[r²SCAN] Ag1 Ba1 In1 Pd1 (R3m): plasma frequency = 4.94 eV, rms Fermi velocity = 7.08 ×10⁵ m/s, resistivity times mean free path = 15.8 ×10⁻¹⁶ Ω m², lowest plasma frequency = 2.44 eV, highest plasma frequency = 5.79 eV, resistivity times mean free path along best axis = 12.1 ×10⁻¹⁶ Ω m²